PbSn4S5 (No. 139) by DFT (PBEsol) -> min. optical phonon freq. at Γ (imag. as negative) 27.47 1/cm
Cd3Hg3Zn2Se8 (No. 35), (001) biaxial strain, ε_∥ = +2.4%, ε_⊥ = 0 by r2SCAN meta-GGA -> min. optical phonon freq. at Γ (imag. as negative) 21.63 1/cm
LaHg2 (No. 191), -2% biaxial strain parallel to (0001) by r2SCAN meta-GGA -> min. optical phonon freq. at Γ (imag. as negative) 42.40 1/cm
InBN2 (P-6m2) by rev-vdW-DF2 -> min. optical phonon freq. at Γ (imag. as negative) -275.5 1/cm